## SiGe (P63mc)
r2SCAN results
volume: 21 Å^3/atom